Computed values

Cu Σ3(110) twist GB (structure 2) containing interstitial S at site 3 and a monovacancy on the small-volume site by r2SCAN (VASP, on a learned potential's structure, cutoff ev: 450, mesh ang: 32) → segregation energy per point defect -0.9 eV
(10-11) grain boundary in Ru with interstitial C at site 3 and substitutional C at the loose site (2-fold supercell) by r²SCAN → segregation energy per point defect -0.19 eV, grain boundary energy (GBE) 0.34 J/m², GB expansion e_GB 0.644 Å
a (10-13) grain boundary in Ru with O in hole 1 by r2SCAN (VASP, on a learned potential's structure, cutoff ev: 450, mesh ang: 32, semicore: True) → segregation energy per point defect -0.91 eV
Cu Σ5(210) GB with C inserted into cavity 2 by r2SCAN (our DFT code, on a learned potential's structure, mesh ang: 32) → segregation energy per point defect -0.94 eV